[r²SCAN] BaZnO2 (P3121, No. 152): energy separation between the two highest valence bands = 0.00 eV
[r²SCAN] Y5Rh4Au (P4/mmm): bare intraband plasma frequency ħω_p = 4.60 eV, smallest principal Drude plasma energy ħω_p = 4.53 eV, lowest plasmon frequency = 11.37 eV, plasmonic figure of merit −ε′/ε″ at 633 nm = 0.86, solar-weighted absorptance of an optically thick sample = 39 %, visible light transmittance of a 10 nm film = 51 %
[r²SCAN] Ba2InPuO6 (P-1, No. 2): net magnetization = 0.22 T
[r²SCAN] Nb4Ru7Ge6 (Im-3m, No. 229): electronic DOS at the Fermi energy = 0.59 per eV per atom
[r²SCAN] CaRu2O6 (Pnma, No. 62): ΔE to next VB (same spin) = 0.05 eV
[r²SCAN] A15 Nb3Ge: number of electrons in occupied 4d states per Nb atom = 4.3, occupied Nb 4d band centre relative to E_F = -1.90 eV, number of electrons in occupied 4s states per Ge atom = 1.2, occupied Ge 4s band centre relative to E_F = -9.26 eV, number of electrons in occupied 4p states per Ge atom = 2.9, occupied Ge 4p band centre relative to E_F = -3.33 eV
[r²SCAN shifted to the HSE06 gap] shortite Na2Ca2(CO3)3: photon energy at which the direct absorption coefficient reaches 1 μm⁻¹ = 7.42 eV, calculated offset of the absorption onset above the band gap = 0.76 eV, photon energy at which the direct absorption coefficient reaches 10 μm⁻¹ = 8.33 eV, direct contribution to the absorption coefficient at 589 nm = 0.00 per μm, ideal PCE at 0.5 μm absorber thickness (direct transitions only) = 0.0 %
[r²SCAN+rVV10] CaTe2 (I4/mcm, No. 140): shear modulus = 24.7 GPa, tensile modulus = 61.7 GPa, ν = 0.25, mass density = 5.28 g/cc, bulk modulus = 40.1 GPa, elastic anisotropy (universal index) = 1.8
[r²SCAN+rVV10 shifted to the HSE06 gap] Rb3NbPoSe3 (R3m): calculated offset of the absorption onset above the band gap = 0.00 eV, photon energy at which the direct absorption coefficient reaches 10 μm⁻¹ = 2.62 eV, direct contribution to the absorption coefficient at 589 nm = 0.00 per μm, ideal PCE at 0.5 μm absorber thickness (direct transitions only) = 13.5 %
[r²SCAN] Mg6AlBi (Amm2, No. 38): C_abs/V of a small sphere in water (400–700 nm) = 6.9 μm²/μm³, C_abs/V of a small sphere in water (700–1350 nm) = 2.0 μm²/μm³
[r²SCAN] Nb6AlSb (Pm-3): net magnetization = 0.10 T, spin polarisation P(E_F) = -16 %
[r²SCAN] InCr5Se8 (C2/m): Curie temperature T_C = 150 K, molecular-field ordering temperature = 253 K, Curie–Weiss θ = 237 K, total magnon bandwidth W_mag = 69 meV, stiffness constant D in the magnon dispersion E = Dq² = 72 meV Å², exchange stiffness constant A_ex = 1.4 pJ/m